At the r2SCAN on r2SCAN+rVV10 geometries level, HfS2, P-3m1 phase, with 2.08% of S replaced by Br (6.2 × 10^20 cm^-3) (bulk layered compound, periodic impurities in the neutral charge state, lattice vectors from r2SCAN+rVV10 before doping, SOC off) (remark: not checked against measurements) shows a height of the Fermi level above the conduction band bottom in the undoped crystal with the same free-electron density and a uniform neutralising background of 0.112 eV.
At the TASK on r2SCAN geometries level, Ge-substituted ZnO (P63mc, Zn-site dopant fraction 2.78%, dopant concentration 1.2×10²¹ cm⁻³) (periodically repeated neutral impurity with 3m point symmetry, at the pure host's r2SCAN lattice constants, SOC not included) (remark: not checked against measurements; another form is close in energy, and other methods may prefer it) shows an EF − EC (rigid-band approximation, undoped host at the same electron concentration) of 1.615 eV and a rigid-band density of states at the Fermi level of the undoped host at the same electron concentration of 3e+21 per eV per cm³.
According to LAK on r2SCAN geometries, InGaZnO4 (space group R3m) doped with 1.4×10²¹ cm⁻³ Te on 11.1% of the In sites (Ga and Zn on separate crystal planes, periodically arranged neutral dopants, cell fixed to the undoped r2SCAN one, site point group m, spin-orbit interaction omitted) (remark: not checked against measurements; another form is close in energy, and other methods may prefer it) has an EF − EC (rigid-band approximation, undoped host at the same electron concentration) of 1.309 eV and a rigid-band density of states at the Fermi level of the undoped host at the same electron concentration of 2.1e+21 per eV per cm³.
At the TASK on r2SCAN geometries level, wurtzite CdS, space group P6₃mc (No. 186), doped with In at 2.78% of the Cd sites (5.5×10^20 cm^-3) (non-SOC calculation, ordered array of charge-neutral dopants, undoped r2SCAN+rVV10 cell parameters) (remark: not checked against measurements) shows an EF − EC (rigid-band approximation, undoped host at the same electron concentration) of 0.822 eV and a rigid-band density of states at the Fermi level of the undoped host at the same electron concentration of 1.3e+21 per eV per cm³.
According to DFT (r2SCAN), InGaZnO4 (space group R3m) doped with 3.1×10²¹ cm⁻³ Br on 6.25% of the O sites (Ga and Zn in separate layers, periodic neutral dopants, site beside 1 Ga and 3 Zn, undoped r2SCAN lattice, site symmetry 3m, no SOC) (remark: not checked against measurements; the structure may be peculiar to so small a cell) has a height of the Fermi level above the conduction band bottom in the undoped crystal with the same free-electron density and a uniform neutralising background of 1.997 eV.
At the DFT (r2SCAN) level, wurtzite-structure CdS (P6₃mc) with an In concentration of 1.2×10²¹ cm⁻³, i.e. 6.25% of the Cd replaced (non-SOC calculation, ordered array of charge-neutral dopants, undoped r2SCAN+rVV10 cell parameters) (remark: not checked against measurements; the Fermi level is uncertain) shows an EF − E_CBM of 1.251 eV.
According to LAK on r2SCAN geometries, β-Ga2O3 (C2/m) with Re on 4.17% of the Ga sites (1.6×10²¹ cm⁻³) (periodic array of neutral dopants, site beside 6 O, at the undoped r2SCAN lattice, site symmetry m, no spin-orbit coupling) (remark: not checked against measurements; dopant states pin the Fermi level, so the carrier count is an estimate) has an EF − EC (rigid-band approximation, undoped host at the same electron concentration) of 0.534 eV and a rigid-band density of states at the Fermi level of the undoped host at the same electron concentration of 9.6e+20 per eV per cm³.
According to LAK on r2SCAN geometries, Si-substituted InAlP2 (P-4m2, 6.25% of Al atoms replaced, dopant density 6.8×10²⁰ cm⁻³) (periodically doped ordered alloy, neutral impurities, r2SCAN cell parameters from before doping, excluding SOC) (remark: not checked against measurements; the sampled k-points may miss some valleys) has a height of the Fermi level above the conduction band bottom in the undoped crystal with the same free-electron density and a uniform neutralising background of 0.247 eV.
According to TASK on r2SCAN geometries, tellurium-doped In2O3 (Ia-3) containing 9.5×10²⁰ cm⁻³ of substitutional Te_In (3.12% of that sublattice) (neutral dopant in a periodic supercell, site coordinated by 6 O, undoped r2SCAN lattice parameters, site symmetry 3, without SOC) (remark: not checked against measurements; another form is close in energy, and other methods may prefer it) has an EF − EC (rigid-band approximation, undoped host at the same electron concentration) of 1.110 eV and a rigid-band density of states at the Fermi level of the undoped host at the same electron concentration of 1.6e+21 per eV per cm³.
According to LAK on r2SCAN geometries, GaAlAs2 in the P-4m2 structure with 12.5% Si occupancy of the Al sublattice (1.4×10²¹ cm⁻³) (periodically doped ordered alloy, neutral impurities, r2SCAN cell parameters from before doping, excluding SOC) (remark: not checked against measurements) has an EF − EC (rigid-band approximation, undoped host at the same electron concentration) of 0.498 eV and a rigid-band density of states at the Fermi level of the undoped host at the same electron concentration of 7.5e+21 per eV per cm³.
According to TASK on r2SCAN geometries, substitutionally Sb-doped Zn2SnO4 (P4122) (25% of Sn sites, 3.1×10²¹ cm⁻³) (periodic dopants in charge state q = 0, undoped lattice parameters from r2SCAN, w/o SOC) (remark: not checked against measurements) has an EF − EC (rigid-band approximation, undoped host at the same electron concentration) of 1.801 eV and a rigid-band density of states at the Fermi level of the undoped host at the same electron concentration of 3.8e+21 per eV per cm³.
At the DFT (r2SCAN) level, InGaZnO4 (R3m) with [I_O] = 7.7×10²⁰ cm⁻³ (1.56% of all O sites) (Ga and Zn in separate layers, periodic neutral dopants, site beside 1 Ga and 3 Zn, undoped r2SCAN lattice, no SOC) (remark: not checked against measurements) shows a height of the Fermi level above the conduction band bottom in the undoped crystal with the same free-electron density and a uniform neutralising background of 1.003 eV.
According to LAK on r2SCAN geometries, InAlP2:Se (space group P-4m2) with Se substituting 3.12% of P, [Se_P] = 6.8×10²⁰ cm⁻³ (periodically doped ordered alloy, neutral impurities, r2SCAN cell parameters from before doping, excluding SOC) (remark: not checked against measurements; the sampled k-points may miss some valleys) has an EF − E_CBM of 0.239 eV.
According to DFT (r2SCAN), InSb (F-43m) with Sn on 6.25% of the In sites (9.0×10²⁰ cm⁻³) (periodic array of neutral dopants, at the undoped r2SCAN+rVV10 lattice, no spin-orbit coupling) (remark: not checked against measurements) has an EF − EC (rigid-band approximation, undoped host at the same electron concentration) of 1.082 eV and a rigid-band density of states at the Fermi level of the undoped host at the same electron concentration of 4.1e+21 per eV per cm³.
At the TASK on r2SCAN geometries level, MgZnO2 (Pmc21) with F on 1.56% of the O sites (6.6×10²⁰ cm⁻³) (ordered alloy, periodic array of neutral dopants, site beside 2 Mg and 2 Zn, at the undoped r2SCAN lattice, site symmetry m, no spin-orbit coupling) (remark: not checked against measurements; another form is close in energy, and other methods may prefer it) shows a height of the Fermi level above the conduction band bottom in the undoped crystal with the same free-electron density and a uniform neutralising background of 0.691 eV.
According to TASK on r2SCAN geometries, InGaZnO4:V (R3m, 11.1% substitution on the Zn site, [V] = 1.4×10²¹ cm⁻³) (Ga/Zn layer-ordered crystal, periodic neutral dopants, pristine r2SCAN cell, no SOC) (remark: not checked against measurements) has a height of the Fermi level above the conduction band bottom in the undoped crystal with the same free-electron density and a uniform neutralising background of 1.261 eV.
At the TASK on r2SCAN geometries level, Si-substituted InAlP2 (P-4m2, 6.25% of In atoms replaced, dopant density 6.8×10²⁰ cm⁻³) (periodically doped ordered alloy, neutral impurities, r2SCAN cell parameters from before doping, excluding SOC) (remark: not checked against measurements; the band is ill-defined at some k-points; the sampled k-points may miss some valleys) shows an EF − E_CBM of 0.141 eV.
At the TASK on r2SCAN geometries level, bulk CdTe (F-43m) in which 6.25% of the tellurium sites are occupied by bromine (impurity density 9.0×10²⁰ cm⁻³) (non-SOC calculation, ordered array of charge-neutral dopants, undoped r2SCAN+rVV10 cell parameters) (remark: not checked against measurements; the sampled k-points may miss some valleys) shows a height of the Fermi level above the conduction band bottom in the undoped crystal with the same free-electron density and a uniform neutralising background of 1.040 eV.
At the LAK on r2SCAN geometries level, anatase TiO2 (I41/amd) containing 9.1×10²⁰ cm⁻³ substitutional W on Ti sites (3.12% site fraction) (periodic dopants in charge state q = 0, undoped lattice parameters from r2SCAN, w/o SOC) (remark: not checked against measurements; the band is ill-defined at some k-points; the Fermi level is uncertain) shows an EF − E_CBM of 0.453 eV.
According to LAK on r2SCAN geometries, cubic ZnS (F-43m) doped with Cl on 1.56% of the S sites (4.0×10²⁰ cm⁻³) (periodic dopants in charge state q = 0, undoped lattice parameters from r2SCAN, w/o SOC) (remark: not checked against measurements) has a height of the Fermi level above the conduction band bottom in the undoped crystal with the same free-electron density and a uniform neutralising background of 0.680 eV.
At the LAK on r2SCAN geometries level, bulk GaP (F-43m) in which 1.56% of the phosphorus sites are occupied by tellurium (impurity density 3.9×10²⁰ cm⁻³) (periodic dopants in charge state q = 0, undoped lattice parameters from r2SCAN, w/o SOC) (remark: not checked against measurements; the sampled k-points may miss some valleys) shows a height of the Fermi level above the conduction band bottom in the undoped crystal with the same free-electron density and a uniform neutralising background of 0.138 eV.
According to LAK on r2SCAN geometries, ZnO (space group P63mc) with 1.39% Y occupancy of the Zn sites (5.9×10²⁰ Y atoms per cm³) (periodic dopants in charge state q = 0, undoped lattice parameters from r2SCAN, w/o SOC) (remark: not checked against measurements) has a height of the Fermi level above the conduction band bottom in the undoped crystal with the same free-electron density and a uniform neutralising background of 0.836 eV.
According to LAK on r2SCAN geometries, F-43m BP with [Te_P] = 2.7×10²¹ cm⁻³ (6.25% of P sites) (periodic dopants in charge state q = 0, undoped lattice parameters from r2SCAN, w/o SOC) (remark: not checked against measurements) has a height of the Fermi level above the conduction band bottom in the undoped crystal with the same free-electron density and a uniform neutralising background of 0.462 eV.
According to HSE06 on r2SCAN geometries, BN in the cubic F-43m structure with 6.25% of the N atoms replaced by S (5.3×10²¹ cm⁻³) (periodic dopants in charge state q = 0, undoped lattice parameters from r2SCAN, w/o SOC) (remark: not checked against measurements) has an EF − EC (rigid-band approximation, undoped host at the same electron concentration) of 1.160 eV and a rigid-band density of states at the Fermi level of the undoped host at the same electron concentration of 7.8e+21 per eV per cm³.